compound & case & method & remark & log10 of the surface reaction rate constant relative to the adsorbed state, k in s⁻¹, T = 250 °C \\
\hline
amorphous SiO2 with 4.1 OH per nm² & reaction O-[C4H12NSi]* + Ru(EtCp)2 → O-Ru(EtCp)* + [C4H12NSi]EtCp (Ru(EtCp)2 = bis(ethylcyclopentadienyl)ruthenium) at a full inhibitor layer of bis(dimethylamino)dimethylsilane (bound by SiMe2(NMe2)2 + H* → SiC4H12N* + C2H7N; 2.1 per nm²), 1.45 nm² cell, gas at 10 Pa & transition-state theory on optB88-vdW//r²SCAN+rVV10 & not checked against measurements; from a constrained structure, not a true saddle; one patch of a glass that a learned potential made; the slab has a lower form; with estimated vibrations & -29.0 \\